Formula, Case, Theory, Remark, Maxwellian electron-impact ionization rate coefficient at T_e = 2 eV [m³/s], Maxwellian electron-impact ionization rate coefficient at T_e = 3 eV [m³/s], Maxwellian electron-impact ionization rate coefficient at T_e = 5 eV [m³/s], Maxwellian electron-impact ionization rate coefficient at T_e = 10 eV [m³/s]
gaseous Hf(NMe2)3(OiPr), name: tris(dimethylamido)(isopropoxo)hafnium, binary-encounter-Bethe (BEB) theory on G0W0 levels//ωB97X-D3(BJ), not checked against measurements, 1.6e-15, 1.1e-14, 6.2e-14, 3e-13